DFT results

Intact adsorbed N2O on amorphous HfO2 with a surface fluorine density of 6.7 nm⁻² (at a coverage of 0.84/nm²) was studied in r2SCAN on r2SCAN+rVV10 geometries (remark: one small patch, and a learned potential made the glass; the surface is metastable, as it has a lower form), where its vacuum level with the adsorbate relative to that of the adsorbate-free surface equals -0.37 eV.